Simulation summary

According to DFT (PBEsol), CaKSb (space group P4/nmm, No. 129) (remark: without LO-TO splitting) has a highest zone-center phonon of 204 cm-1.
At the HSE06 hybrid DFT level, Ca3F8Mg (space group Immm, No. 71) (remark: doubtful: it includes the strain energy of another functional's geometry) shows a formation energy of -3.92 eV/atom.
According to r2SCAN meta-GGA, CrB-type nickel monoboride ([010], [100] shear strain component = +1.5%) has a lowest optical phonon at the zone centre (negative if imaginary) of 204.3 cm⁻¹.
According to r2SCAN meta-GGA, CsI3Rb2 (space group P-3m1, No. 164) has a volume of 53.3 Å³/atom.
According to DFT (PBEsol), Cs2FeCdC6N6 (space group Fm-3m) (remark: without LO-TO splitting) has a highest zone-center phonon of 2182 cm-1.
According to r2SCAN meta-GGA, Cd3GaIn2S3Sb3 (space group Cm, No. 8) has a formation energy of -0.48 eV/atom.
According to N12, CsI2K2ORb (space group I4mm, No. 107) has a lowest optical phonon at the zone centre (negative if imaginary) of 32.52 cm⁻¹, a mean electronic relative permittivity of 2.921 and a long-wavelength refractive index (mean over directions) of 1.709.
According to HSE06 hybrid DFT, AlAs2Ga4P3 (space group Imm2, No. 44) has a calculated band gap of 1.96 eV.